Simulation summary

Formula & Symmetry & System & Method & Result \\
\hline
Mn5Sn7 & I4mm & - & r²SCAN & volume 21.2 Å3/atom \\
CdAs & Pbca & temperature: 300 & Boltzmann equation in r2SCAN+rVV10 & BTE-calculated mean phonon thermal conductivity κ$_{ph}$ at 300 K using the r²SCAN functional 1.53 W/m·K; smallest principal value of the lattice thermal conductivity tensor at 300 K from the Boltzmann transport equation with r²SCAN 1.31 W/m·K; ratio of maximum to minimum directional lattice thermal conductivity at 300 K from the Boltzmann transport equation with the r2SCAN functional 1.35; mean phonon Γ/ω at 300 K (r2SCAN BTE) 3.26 %; off-diagonal fraction κ$_{OD}$/κ$_L$ at 300 K (BTE, r2SCAN) 8.58 % \\
Fe$_2$BiLaO$_6$ & R3 & - & r2SCAN+U & crystal density 7.50 g/cm^3; energy relative to the most stable decomposition products 14 meV atom⁻¹ \\
Ni$_3$Ag$_4$O$_8$ & C2/m & - & r2SCAN+U & rigidity modulus 42 GPa; E 114 GPa \\
GeSi7C8 & P-4m2 & (111) surface & r²SCAN & surface energy per unit area 3.13 J/m² \\
CuSi2N3 & Cmc21 & gap: G0W0 & r2SCAN+rVV10 with the gap of G₀W₀@r2SCAN, with independent particles & largest principal static electronic refractive index n(0) 2.23; oscillator energy in the single-oscillator model of refractive index dispersion 8.4 eV \\
InGe$_3$P & Imm2 & - & r2SCAN+rVV10 & magnetic moment 0.00 μB per atom \\
In4Se3 & Pnnm & temperature: 600, bands: hse06, carriers: electrons, doping: 19 & phonons at Γ and the response to a field (r2SCAN) & DC dielectric constant specified in the AMSET settings 25.8; effective phonon energy for polar optical scattering 15 meV \\